First-principles data

Crystal; Space group; Case; Theory; Volume per atom [A^3/atom]
orthorhombic Zn₃HgCdSe₅; #44; +2% biaxial strain in the (001) plane; MACE-MPA-0+D3(BJ) (machine-learned potential); 25.5
tetragonal ScCa₂O₃F; #129; -; hybrid DFT (HSE06); 13.9